First-principles data

Q: What does r²SCAN+rVV10 give for BaAl2Se4 (barium aluminum selenide) (No. 66) (at a temperature of 300 K)?
A: The 50% thermal conductivity accumulation frequency at 100 nm grain size is 58 cm^-1 and the 90% thermal conductivity accumulation frequency at 100 nm grain size is 170 cm^-1.